At the ωB97X-D3(BJ) level, gaseous YCl3(NH3) (name: amminetrichloroyttrium) shows an yttrium–chlorine distance (centre to ligand) of 2.460 Å, an yttrium–nitrogen distance of 2.422 Å, a smallest Cl–Y–Cl valence angle of 119 °, a largest ∠Cl–Y–Cl of 120 ° and a Cl–Y–N angle of 95 °. According to ωB97X-D3(BJ), gaseous YCl2(OMe) (name: dichloro(methoxo)yttrium) has an yttrium–chlorine distance (centre to ligand) of 2.465 Å, an yttrium–oxygen distance of 1.980 Å, an angle subtended at Y by two Cl atoms of 123 ° and a Cl–Y–O angle of 118 °. According to ωB97X-D3(BJ), gaseous YCl2(OEt) (name: dichloro(ethoxo)yttrium) has an yttrium–chlorine distance (centre to ligand) of 2.466 Å, an yttrium–oxygen distance of 1.979 Å, an angle subtended at Y by two Cl atoms of 124 ° and a Cl–Y–O angle of 118 °.